DFT results

DFT-r2SCAN run on Ac4Bi2O [I4/mmm] finished: net magnetic moment μ = 0.00 Bohr magnetons per atom
DFT-r2SCAN run on Cs2K2ZnIn2As4 [Pccm] finished: net magnetic moment μ = 0.00 Bohr magnetons per atom
DFT-r2SCAN run on Sc4WRu5 [No. 83] finished: net magnetic moment μ = 0.00 Bohr magnetons per atom
DFT-r2SCAN run on Hf3N2Te [No. 194] finished: net magnetic moment μ = 0.00 Bohr magnetons per atom
r2SCAN+rVV10 run on Li2SnI4 [No. 166] finished: net magnetic moment μ = 0.00 Bohr magnetons per atom
DFT-r2SCAN run on K2Zn13S14 [No. 115] finished: net magnetic moment μ = 0.00 Bohr magnetons per atom
DFT-r2SCAN run on Ni5PdAl2 [No. 123] finished: net magnetic moment μ = 0.21 Bohr magnetons per atom
r2SCAN+rVV10 run on La3NTe3 [Cmce] finished: net magnetic moment μ = 0.00 Bohr magnetons per atom
DFT-r2SCAN run on Ta5VS4 [No. 39] finished: net magnetic moment μ = 0.00 Bohr magnetons per atom
DFT-r2SCAN run on WRu7 [No. 187] finished: net magnetic moment μ = 0.00 Bohr magnetons per atom
DFT-r2SCAN run on NaCuTe [No. 194] finished: net magnetic moment μ = 0.00 Bohr magnetons per atom
DFT-r2SCAN run on LaAg3Al4O12 [No. 204] finished: net magnetic moment μ = 0.00 Bohr magnetons per atom
DFT-r2SCAN run on Mg2Sn3O8 [No. 166] finished: net magnetic moment μ = 0.00 Bohr magnetons per atom
DFT-HSE06 run on Sr5O2(AsO4)2 [No. 90] finished: net magnetic moment μ = 0.00 Bohr magnetons per atom
DFT-PBEsol run on La6Cu7GaO14 [No. 148] finished: net magnetic moment μ = 0.00 Bohr magnetons per atom
DFT-r2SCAN run on AgHF2 [P4/mbm] finished: net magnetic moment μ = 0.00 Bohr magnetons per atom
r2SCAN+rVV10 run on LaTmSe3 [No. 63] (remark: 4f moments left out) finished: net magnetic moment μ = 0.00 Bohr magnetons per atom
DFT-r2SCAN run on SrZnHf2O6 [No. 148] finished: net magnetic moment μ = 0.00 Bohr magnetons per atom
DFT-r2SCAN run on EuB2O4 [No. 56] (remark: the magnetic order is undecided) finished: net magnetic moment μ = 1.00 Bohr magnetons per atom
DFT-r2SCAN run on Sr2Ti2As2OF2 [No. 139] finished: net magnetic moment μ = 0.00 Bohr magnetons per atom
r2SCAN+rVV10 run on Sc2Ge3Cl [No. 63] finished: net magnetic moment μ = 0.00 Bohr magnetons per atom
DFT-r2SCAN run on Ti7B12Sb2 [P-6m2] finished: net magnetic moment μ = 0.00 Bohr magnetons per atom
r2SCANh run on LaTaO4 [No. 61] finished: net magnetic moment μ = 0.00 Bohr magnetons per atom
DFT (LDA) run on Ti2W5N8 [Cmmm] finished: net magnetic moment μ = 0.00 Bohr magnetons per atom
r2SCAN+rVV10 run on Ti5Ru8Sn3 [No. 221] finished: net magnetic moment μ = 0.00 Bohr magnetons per atom
DFT-r2SCAN run on Ta33Zn7 [No. 11] finished: net magnetic moment μ = 0.00 Bohr magnetons per atom
r2SCAN+rVV10 run on GdAg16Cd7InSn7Te16Se16 [No. 35] (remark: the magnetic order is undecided) finished: net magnetic moment μ = 0.11 Bohr magnetons per atom
DFT-r2SCAN run on HoCoGa5 [No. 123] (remark: 4f moments left out) finished: net magnetic moment μ = 0.00 Bohr magnetons per atom
DFT-r2SCAN run on Ni5CuGe3 [No. 193] finished: net magnetic moment μ = 0.00 Bohr magnetons per atom
DFT-r2SCAN run on Na2Ti2Ge2O [No. 139] finished: net magnetic moment μ = 0.00 Bohr magnetons per atom
DFT-r2SCAN run on Ru7RhPt2 [R3m] finished: net magnetic moment μ = 0.00 Bohr magnetons per atom
DFT-r2SCAN run on Bi2O3 [No. 198] finished: net magnetic moment μ = 0.00 Bohr magnetons per atom